Q: What does r²SCAN ΔSCF give for the As_{Ga}–Sn_{Ga} pair in cubic GaAs (charge +1, atom: Sn with 4 As at 2.57 to 2.61 Å, part of the defect) (remark: such values missed their lab check, which had only other elements; one k-point can split like atoms by about 0.3 eV)?
A: The core-level Sn 3d binding-energy shift (relative to Sn on Ga's site at charge +1) is -0.21 eV, the initial-state part of the Sn 3d shift (relative to Sn on Ga's site at charge +1) is -0.22 eV and the final-state (screening) part of the Sn 3d shift (relative to Sn on Ga's site at charge +1) is 0.01 eV.

Q: What does r²SCAN ΔSCF give for Sn on In's site next to interstitial H in zinc-blende InP in F-43m (charge 0, atom: Sn with 4 P at 2.61 to 3.11 Å, part of the defect) (remark: such values missed their lab check, which had only other elements; one k-point can split like atoms by about 0.3 eV)?
A: The core-level Sn 3d binding-energy shift (relative to Sn on In's site at charge +1) is -1.25 eV, the initial-state part of the Sn 3d shift (relative to Sn on In's site at charge +1) is -1.29 eV and the final-state (screening) part of the Sn 3d shift (relative to Sn on In's site at charge +1) is 0.04 eV.

Task: estimate the r²SCAN ΔSCF result for the Sn_{In}–v_{Ga} pair in CuAu-I ordered In₀.₅Ga₀.₅As (In and Ga in alternate (001) planes (the real alloy is mostly random), charge -2, atom: Sn with 4 As at 2.59 to 2.65 Å, part of the defect) (remark: such values missed their lab check, which had only other elements; one k-point can split like atoms by about 0.3 eV).
Answer: core-level Sn 3d binding-energy shift (relative to Sn on In's site at charge +1) -0.76 eV, initial-state part of the Sn 3d shift (relative to Sn on In's site at charge +1) -0.76 eV and final-state (screening) part of the Sn 3d shift (relative to Sn on In's site at charge +1) 0.00 eV

Q: What does r²SCAN ΔSCF give for the Sb_{Ge}–Sn_{Ge} pair in diamond-cubic Ge in Fd3̄m (at the measured lattice, charge +1, atom: Sn with 3 Ge at 2.58 Å and 1 Sb at 2.76 Å, part of the defect) (remark: such values missed their lab check, which had only other elements; one k-point can split like atoms by about 0.3 eV)?
A: The core-level Sn 3d binding-energy shift (relative to Sn on Ge's site at charge 0) is 0.42 eV, the initial-state part of the Sn 3d shift (relative to Sn on Ge's site at charge 0) is 0.43 eV and the final-state (screening) part of the Sn 3d shift (relative to Sn on Ge's site at charge 0) is -0.01 eV.